Simulation summary

Q: What does DD-PBE0 on HSE06 geometries give for Mg on Si's site next to Sc on Si's site in 4H-SiC (space group P63mc) (4H polytype, charge +1, spin 2, on the hexagonal site of Si and the quasi-cubic site of Si, about Cs symmetry) (remark: the ground state is unsure)?
A: The total carbon spin population is 3.56 electrons, the total magnesium spin population is 0.15 electrons, the total scandium spin population is 0.13 electrons and the total silicon spin population is 0.16 electrons.

Task: estimate the DD-PBE0 on HSE06 geometries result for a native C interstitial paired with Si on a lattice site in cubic diamond (carbon) (q = +1, S = 1/2, approximate Cs symmetry).
Answer: total carbon spin population 0.97 electrons and total silicon spin population 0.03 electrons